In experiments on SnO2 (P42/mnm), the electron affinity is 4.8 eV. At the HSE06@PBE level, a (001)-oriented SnO₂ surface in Fd3̄m, no. 227 (4.5 Å film) shows an EA of 4.78 eV.
According to DFT-HSE06, the (100) surface of Ga5As2Sb3 in I-4m2 (6.3 Å film) has an EA of 4.49 eV.
According to optB88-vdW, a neutral Zr vacancy in a sheet of ZrF4 (40-atom cell) has an EA of 9.44 eV.
According to r²SCAN+D3(BJ)-ATM, a 2D form of InAlS₃ in C2/m, no. 12 (1 layer) has an EA of 5.05 eV.
According to DFT-PBEsol, a (010)-oriented Rb₂Li₂PbO₄ surface in C2/m, no. 12 (6.9 Å film) has an EA of 3.25 eV.
According to DFT-r2SCAN, a (0001)-oriented Y₂Se₃ surface in R3̄c, no. 167 (9.6 Å film) has an EA of 4.46 eV.
At the DFT-PBEsol level, the (100) surface of FrAuSe in Cmcm (3.6 Å film) shows an EA of 2.40 eV.
At the DFT-PBEsol level, a (100)-oriented Cu₂HfS₃ surface in P2₁/m, no. 11 (12.1 Å film) shows an EA of 4.50 eV.
According to r²SCAN+D3(BJ), a (112̄0)-oriented FrRuF₆ surface in R3̄m, no. 166 (8.1 Å film) has an EA of 6.06 eV.
At the DFT (LDA) level, the (100) surface of CuInTe2 in Pmn21 (8.8 Å film) shows an EA of 4.28 eV.
At the HSEsol level, a (112̄0)-oriented Sc₂Te₃ surface in R3̄, no. 148 (14.1 Å film) shows an EA of 4.77 eV.
According to DFT-PBEsol, a (101)-oriented AgAlSe₂ surface in P4₂/m, no. 84 (12.9 Å film) has an EA of 3.63 eV.
According to DFT-HSE06, a (100)-oriented GaAl₂AsSb₂ surface in I4̄m2, no. 119 (10.6 Å film) has an EA of 4.12 eV.
According to BEEF-vdW, a (110)-oriented RbLiZnO₂ surface in C2/m, no. 12 (12.7 Å film) has an EA of 2.10 eV.
At the vdW-DF3-opt1 level, the (010) surface of Sr2Zn3O5 in Immm (4.2 Å film) shows an EA of 3.32 eV.
At the DFT-r2SCAN level, the (11-20) surface of LaPbSbO6 in P312 (5.5 Å film) shows an EA of 5.10 eV.